Nb on Hf's site next to Si on Hf's site in monoclinic HfO2 [P21/c] (charge 0, spin 1/2, about C1 symmetry, nucleus: O with 1 Nb at 2.01 Å and 2 Hf at 2.15 to 2.18 Å, 2.01 Å from the atom with the most spin) was studied in r2SCAN on HSE06 geometries, where its quadrupole coupling eQVzz/h of ¹⁷O equals -1.08 MHz and its net spin on the atom (in its Voronoi cell) equals 0.019 electrons.